With HSE06@PBE, we obtain for HfSi2O6 (space group C222) a calculated smallest direct gap of 6.902 eV.

Calculations on MgCaLi2P2O8 (space group No. 147) with PBE yield a calculated smallest direct gap of 5.615 eV.